Computed values

a shorted capacitor of polar (Pca21) HfO2 (001) between Co-ended CoSi2(001) electrodes (8 cation planes thick, fluorite-type CoSi2 strained to fit the film, abrupt single-domain model, polarization counted from cubic fluorite, polarized from bottom to top, with one O moved from the film's outermost layer into the electrode at the top interface, one per 52 Å², neutral cell, planes counted from the interface that the polarization points away from) was studied in r2SCAN+rVV10 (remark: not checked against measurements; the electrode is strained by up to 5.6%), where its average cation Bader charge in cation layer 1 equals 2.60 e, its average cation Bader charge in cation layer 2 equals 2.66 e, its average cation Bader charge in cation layer 3 equals 2.66 e, its average cation Bader charge in cation layer 4 equals 2.66 e, its average cation Bader charge in cation layer 5 equals 2.66 e and its average cation Bader charge in cation layer 6 equals 2.66 e.

Within r2SCAN+rVV10, a short-circuited Ru(0001)/ZrO2(111)/Ru(0001) capacitor with a polar Pca2_1 film (6 cation planes thick, hcp Ru strained to fit the film, abrupt single-domain model, polarization counted from cubic fluorite, polarized from bottom to top, with one O vacancy just above cation plane 1 from the bottom (by its place in the cubic fluorite), on a site that is threefold in the bulk, one per 46 Å², neutral cell, planes counted from the interface that the polarization points away from) (remark: not checked against measurements; the vacancy moved to another sort of site, and these values are for that one) is found to have an average cation Bader charge in cation layer 1 of 2.50 e, an average cation Bader charge in cation layer 2 of 2.68 e, an average cation Bader charge in cation layer 3 of 2.68 e, an average cation Bader charge in cation layer 4 of 2.68 e, an average cation Bader charge in cation layer 5 of 2.68 e and an average cation Bader charge in cation layer 6 of 2.52 e.

Within r2SCAN+rVV10, a shorted capacitor of polar (Pca21) Hf0.5Zr0.5O2 (001) on Ti-ended TiN(111) and under Nb-ended NbN(111) (8 cation planes thick, ordered alloy, rock-salt TiN and rock-salt NbN strained to fit the film, abrupt single-domain model, polarization counted from cubic fluorite, polarized toward the top interface, planes counted from the interface that the polarization points away from) (remark: not checked against measurements; an electrode reconstructed) is found to have an average cation Bader charge in cation layer 1 of 2.18 e, an average cation Bader charge in cation layer 2 of 2.67 e, an average cation Bader charge in cation layer 3 of 2.67 e, an average cation Bader charge in cation layer 4 of 2.67 e, an average cation Bader charge in cation layer 5 of 2.67 e and an average cation Bader charge in cation layer 6 of 2.66 e.

a shorted capacitor of polar (Pca21) HfO2 (001) between W(110) electrodes (8 cation planes thick, bcc W strained to fit the film, abrupt single-domain model, polarization counted from cubic fluorite, with 1/2 O removed for each outermost cation at its top interface, polarized away from the top interface, planes counted from the interface that the polarization points away from) was studied in r2SCAN+rVV10 (remark: not checked against measurements), where its average cation Bader charge in cation layer 1 equals 2.30 e, its average cation Bader charge in cation layer 2 equals 2.65 e, its average cation Bader charge in cation layer 3 equals 2.65 e, its average cation Bader charge in cation layer 4 equals 2.65 e, its average cation Bader charge in cation layer 5 equals 2.65 e and its average cation Bader charge in cation layer 6 equals 2.66 e.

a short-circuited Mo(110)/ZrO2(001)/Mo(110) capacitor with a polar Pca2_1 film (8 cation planes thick, bcc Mo strained to fit the film, abrupt single-domain model, polarization counted from cubic fluorite, with 1/2 O removed and 1/2 N added for each outermost cation at its top interface, polarized toward the top interface, planes counted from the interface that the polarization points away from) was studied in r2SCAN+rVV10 (remark: not checked against measurements), where its average cation Bader charge in cation layer 1 equals 2.43 e, its average cation Bader charge in cation layer 2 equals 2.68 e, its average cation Bader charge in cation layer 3 equals 2.68 e, its average cation Bader charge in cation layer 4 equals 2.68 e, its average cation Bader charge in cation layer 5 equals 2.68 e and its average cation Bader charge in cation layer 6 equals 2.68 e.

a shorted capacitor of polar (Pca21) Hf0.5Zr0.5O2 (001) between O-ended IrO2(100) electrodes (8 cation planes thick, ordered alloy, rutile IrO2 strained to fit the film, abrupt single-domain model, polarization counted from cubic fluorite, with 1/2 N added for each outermost cation at its top interface, polarized away from the top interface, planes counted from the interface that the polarization points away from) was studied in r2SCAN+rVV10 (remark: not checked against measurements; an electrode reconstructed), where its average cation Bader charge in cation layer 1 equals 2.62 e, its average cation Bader charge in cation layer 2 equals 2.67 e, its average cation Bader charge in cation layer 3 equals 2.67 e, its average cation Bader charge in cation layer 4 equals 2.67 e, its average cation Bader charge in cation layer 5 equals 2.67 e and its average cation Bader charge in cation layer 6 equals 2.67 e.

Within r2SCAN+rVV10, a wurtzite-type AlN(0001) layer contacted on both sides by grounded RuAl(110) electrodes (8 cation planes thick, CsCl-type RuAl strained to fit the film, abrupt single-domain model, polarized from bottom to top, with one N moved from the film's outermost layer into the electrode at the top interface, one per 83 Å², neutral cell, planes counted from the interface that the polarization points away from) (remark: not checked against measurements; the electrode is strained by up to 6.2%; an electrode reconstructed) is found to have an average cation Bader charge in cation layer 1 of 2.39 e, an average cation Bader charge in cation layer 2 of 2.40 e, an average cation Bader charge in cation layer 3 of 2.40 e, an average cation Bader charge in cation layer 4 of 2.40 e, an average cation Bader charge in cation layer 5 of 2.40 e and an average cation Bader charge in cation layer 6 of 2.40 e.

Within r2SCAN+rVV10, a ferroelectric Pca2_1 HfO2(001) film sandwiched between Ti-terminated TiN(111) electrodes under short-circuit conditions (t = 10 cation layers, B1 TiN strain-matched to the film, abrupt monodomain model, P = 0 for cubic fluorite, P pointing from the first layer to the last) (remark: not checked against measurements) is found to have an average cation Bader charge in cation layer 1 of 2.18 e, an average cation Bader charge in cation layer 2 of 2.65 e, an average cation Bader charge in cation layer 3 of 2.65 e, an average cation Bader charge in cation layer 4 of 2.66 e, an average cation Bader charge in cation layer 5 of 2.66 e and an average cation Bader charge in cation layer 6 of 2.66 e.

a RhAl/HfO2/RhAl capacitor (polar Pca2_1 (001) film, (110) electrodes, short-circuited) (8 cation planes thick, CsCl-type RhAl strained to fit the film, abrupt single-domain model, polarization counted from cubic fluorite, polarized from bottom to top, with one O moved from the film's outermost layer into the electrode at the bottom interface, one per 79 Å², neutral cell, planes counted from the interface that the polarization points away from) was studied in r2SCAN+rVV10 (remark: not checked against measurements; an electrode reconstructed), where its average cation Bader charge in cation layer 1 equals 2.47 e, its average cation Bader charge in cation layer 2 equals 2.65 e, its average cation Bader charge in cation layer 3 equals 2.65 e, its average cation Bader charge in cation layer 4 equals 2.65 e, its average cation Bader charge in cation layer 5 equals 2.65 e and its average cation Bader charge in cation layer 6 equals 2.66 e.

Within r2SCAN+rVV10, a TiC(001)/P4mm-PbZr0.5Ti0.5O3(001)/TiC(001) capacitor under short-circuit boundary conditions (16 cation planes thick, ending in (Zr,Ti)O2 below and PbO above, ordered alloy, rock-salt TiC strained to fit the film, abrupt single-domain model, polarized away from the top interface, planes counted from the interface that the polarization points away from) (remark: not checked against measurements; the electrode is strained by up to 7.7%) is found to have an average cation Bader charge in cation layer 1 of 1.33 e, an average cation Bader charge in cation layer 2 of 2.47 e, an average cation Bader charge in cation layer 3 of 1.40 e, an average cation Bader charge in cation layer 4 of 2.47 e, an average cation Bader charge in cation layer 5 of 1.40 e and an average cation Bader charge in cation layer 6 of 2.47 e.

a shorted capacitor of wurtzite Al0.67Sc0.33N (0001) between Pt(111) electrodes (8 cation planes thick, ordered alloy with zigzag chains of the rarer cation, fcc Pt strained to fit the film, abrupt single-domain model, with Al in place of the metal of the electrode's first plane at its top interface, polarized away from the top interface, planes counted from the interface that the polarization points away from) was studied in r2SCAN+rVV10 (remark: not checked against measurements; an electrode reconstructed), where its average cation Bader charge in cation layer 1 equals 2.23 e, its average cation Bader charge in cation layer 2 equals 2.23 e, its average cation Bader charge in cation layer 3 equals 2.23 e, its average cation Bader charge in cation layer 4 equals 2.22 e, its average cation Bader charge in cation layer 5 equals 2.23 e and its average cation Bader charge in cation layer 6 equals 2.23 e.

Within r2SCAN+rVV10, a shorted capacitor of polar (Pca21) Hf0.5Zr0.5O2 (001) between W(110) electrodes (8 cation planes thick, ordered alloy, bcc W strained to fit the film, abrupt single-domain model, polarization counted from cubic fluorite, polarized from bottom to top, with one added O atom between cation planes 6 and 7 from the bottom, one per 79 Å², neutral cell, planes counted from the interface that the polarization points away from) (remark: not checked against measurements; the added atom left the layer that it was put in) is found to have an average cation Bader charge in cation layer 1 of 2.46 e, an average cation Bader charge in cation layer 2 of 2.67 e, an average cation Bader charge in cation layer 3 of 2.67 e, an average cation Bader charge in cation layer 4 of 2.67 e, an average cation Bader charge in cation layer 5 of 2.67 e and an average cation Bader charge in cation layer 6 of 2.67 e.

Within r2SCAN+rVV10, a shorted thin-film capacitor of wurtzite-structured Al0.67Sc0.33N(0001) with Ti-terminated TiN(111) as top and bottom electrodes (8 cation planes thick, ordered alloy with zigzag chains of the rarer cation, rock-salt TiN strained to fit the film, single domain, with In in place of all the outermost cations at its top interface, polarized toward the top interface, planes counted from the interface that the polarization points away from) (remark: not checked against measurements; the electrode is strained by up to 5.6%; an interface reacted) is found to have an average cation Bader charge in cation layer 1 of 2.14 e, an average cation Bader charge in cation layer 2 of 2.23 e, an average cation Bader charge in cation layer 3 of 2.23 e, an average cation Bader charge in cation layer 4 of 2.23 e, an average cation Bader charge in cation layer 5 of 2.22 e and an average cation Bader charge in cation layer 6 of 2.23 e.

Within r2SCAN+rVV10, a CoAl/ZrO2/CoAl capacitor (polar Pca2_1 (001) film, (110) electrodes, short-circuited) (8 cation planes thick, CsCl-type CoAl strained to fit the film, abrupt single-domain model, polarization counted from cubic fluorite, polarized from bottom to top, with one O moved from the film's outermost layer into the electrode at the bottom interface, one per 80 Å², neutral cell, planes counted from the interface that the polarization points away from) (remark: not checked against measurements; the electrode is strained by up to 6.5%) is found to have an average cation Bader charge in cation layer 1 of 2.50 e, an average cation Bader charge in cation layer 2 of 2.67 e, an average cation Bader charge in cation layer 3 of 2.68 e, an average cation Bader charge in cation layer 4 of 2.68 e, an average cation Bader charge in cation layer 5 of 2.68 e and an average cation Bader charge in cation layer 6 of 2.68 e.